Computed values

hexagonal Hf3Fe2In3 [P-62m]; r2SCAN; interband ε2 (0.5 eV) 65; interband ε2 (0.75 eV) 44; interband ε2 (1 eV) 33; interband ε2 (1.25 eV) 28; interband ε2 (1.5 eV) 29; interband ε2 (2 eV) 21
tetragonal SrCaAu [I4mm]; r2SCAN; interband ε2 (3 eV) 3.2; interband ε2 (5 eV) 3.9
monoclinic AgZnAl2 [C2/m]; r2SCAN; interband ε2 (0.5 eV) 74; interband ε2 (0.75 eV) 67; interband ε2 (1 eV) 55; interband ε2 (1.25 eV) 39; interband ε2 (1.5 eV) 31; interband ε2 (2 eV) 20
CaMo6Se8 [R-3]; r2SCAN; interband ε2 (3 eV) 13; interband ε2 (5 eV) 13
tetragonal LaIrGa5 [P4/mmm]; r2SCAN; interband ε2 (0.5 eV) 43; interband ε2 (0.75 eV) 38; interband ε2 (1 eV) 30; interband ε2 (1.25 eV) 26; interband ε2 (1.5 eV) 23; interband ε2 (2 eV) 18
tetragonal Rh2ZnGa [P4/mmm]; r2SCAN; interband ε2 (0.5 eV) 18; interband ε2 (0.75 eV) 15; interband ε2 (1 eV) 16; interband ε2 (1.25 eV) 15; interband ε2 (1.5 eV) 16; interband ε2 (2 eV) 16
rhombohedral Ca4LaY3Se8 [R-3m]; r2SCAN+rVV10; interband ε2 (0.5 eV) 0.85; interband ε2 (0.75 eV) 1.0; interband ε2 (1 eV) 7.7; interband ε2 (1.25 eV) 2.8; interband ε2 (1.5 eV) 1.4; interband ε2 (2 eV) 1.6
triclinic RhIrSe6 [P-1]; r2SCAN; interband ε2 (0.5 eV) 3.2; interband ε2 (0.75 eV) 7.2; interband ε2 (1 eV) 11; interband ε2 (1.25 eV) 13; interband ε2 (1.5 eV) 14; interband ε2 (2 eV) 19
tetragonal Au8Zn [I4/mmm]; r2SCAN; interband ε2 (3 eV) 8.5; interband ε2 (5 eV) 4.5
tetragonal ordered ScIn0.75Al0.25 [P4/mmm]; r2SCAN; interband ε2 (0.5 eV) 43; interband ε2 (0.75 eV) 33; interband ε2 (1 eV) 26; interband ε2 (1.25 eV) 16; interband ε2 (1.5 eV) 17; interband ε2 (2 eV) 16
orthorhombic Sc3Ag9Zn2 [Immm]; r2SCAN; interband ε2 (3 eV) 10; interband ε2 (5 eV) 5.8
tetragonal CaNiRh2C [P4/mmm]; r2SCAN; interband ε2 (0.5 eV) 21; interband ε2 (0.75 eV) 29; interband ε2 (1 eV) 33; interband ε2 (1.25 eV) 45; interband ε2 (1.5 eV) 35; interband ε2 (2 eV) 24
In2Bi [Cmcm]; r2SCAN+rVV10; interband ε2 (0.5 eV) 83; interband ε2 (0.75 eV) 71; interband ε2 (1 eV) 69; interband ε2 (1.25 eV) 48; interband ε2 (1.5 eV) 33; interband ε2 (2 eV) 28
trigonal NbTeSe [P3m1]; r2SCAN+rVV10; interband ε2 (0.5 eV) 27; interband ε2 (0.75 eV) 24; interband ε2 (1 eV) 20; interband ε2 (1.25 eV) 14; interband ε2 (1.5 eV) 9.7; interband ε2 (2 eV) 6.8
monoclinic Mg3Ag4Sn2 [C2/m]; r2SCAN; interband ε2 (3 eV) 12; interband ε2 (5 eV) 3.1
tetragonal Ta2ReBe2 [P4/mbm]; r2SCAN; interband ε2 (3 eV) 21; interband ε2 (5 eV) 11
tetragonal Ca2As [I4/mmm]; r2SCAN+rVV10; interband ε2 (3 eV) 8.4; interband ε2 (5 eV) 7.5
tetragonal Ni12Sn3Bi [P4/mmm]; r2SCAN; interband ε2 (0.5 eV) 30; interband ε2 (0.75 eV) 63; interband ε2 (1 eV) 84; interband ε2 (1.25 eV) 61; interband ε2 (1.5 eV) 46; interband ε2 (2 eV) 18
hexagonal HfZn3 [P6_3/mmc]; r2SCAN; interband ε2 (0.5 eV) 33; interband ε2 (0.75 eV) 30; interband ε2 (1 eV) 35; interband ε2 (1.25 eV) 32; interband ε2 (1.5 eV) 24; interband ε2 (2 eV) 19
Y2Cu2Zn [Immm]; r2SCAN; interband ε2 (3 eV) 4.6; interband ε2 (5 eV) 6.2
tetragonal Hf4ZnGa10Al [P4mm]; r2SCAN; interband ε2 (3 eV) 25; interband ε2 (5 eV) 12
orthorhombic Ag4Zn2Ga [Cmmm]; r2SCAN; interband ε2 (3 eV) 11; interband ε2 (5 eV) 3.0
orthorhombic Mg6Ni2Rh [Immm]; r2SCAN; interband ε2 (3 eV) 14; interband ε2 (5 eV) 3.6
trigonal ordered Ba0.5Sr0.5InGe [P-3m1]; r2SCAN; interband ε2 (0.5 eV) 5.8; interband ε2 (0.75 eV) 7.6; interband ε2 (1 eV) 6.2; interband ε2 (1.25 eV) 6.6; interband ε2 (1.5 eV) 12; interband ε2 (2 eV) 15
tetragonal Y2ScAuO [P4/mmm]; r2SCAN; interband ε2 (0.5 eV) 29; interband ε2 (0.75 eV) 24; interband ε2 (1 eV) 21; interband ε2 (1.25 eV) 21; interband ε2 (1.5 eV) 19; interband ε2 (2 eV) 17
NbWIr2 [Pmmm]; r2SCAN; interband ε2 (3 eV) 24; interband ε2 (5 eV) 15
orthorhombic CaAg10Ga2 [Fmmm]; r2SCAN; interband ε2 (0.5 eV) 124; interband ε2 (0.75 eV) 75; interband ε2 (1 eV) 47; interband ε2 (1.25 eV) 24; interband ε2 (1.5 eV) 20; interband ε2 (2 eV) 9.2
tetragonal Hf4CoZn3 [P4/mmm]; r2SCAN; interband ε2 (0.5 eV) 36; interband ε2 (0.75 eV) 30; interband ε2 (1 eV) 28; interband ε2 (1.25 eV) 26; interband ε2 (1.5 eV) 23; interband ε2 (2 eV) 26
hexagonal La3Mg3Pt2Cu [P-62m]; r2SCAN; interband ε2 (0.5 eV) 92; interband ε2 (0.75 eV) 50; interband ε2 (1 eV) 35; interband ε2 (1.25 eV) 31; interband ε2 (1.5 eV) 22; interband ε2 (2 eV) 16
LaMnO3 [R-3c]; r2SCAN+U; interband ε2 (0.5 eV) 3.0; interband ε2 (0.75 eV) 3.2; interband ε2 (1 eV) 4.0; interband ε2 (1.25 eV) 4.6; interband ε2 (1.5 eV) 4.3; interband ε2 (2 eV) 1.4
Sc4IrPd2Zn [R-3m]; r2SCAN; interband ε2 (0.5 eV) 92; interband ε2 (0.75 eV) 47; interband ε2 (1 eV) 22; interband ε2 (1.25 eV) 14; interband ε2 (1.5 eV) 9.7; interband ε2 (2 eV) 9.8
CaNiAu [Imma]; r2SCAN; interband ε2 (0.5 eV) 73; interband ε2 (0.75 eV) 65; interband ε2 (1 eV) 48; interband ε2 (1.25 eV) 34; interband ε2 (1.5 eV) 24; interband ε2 (2 eV) 15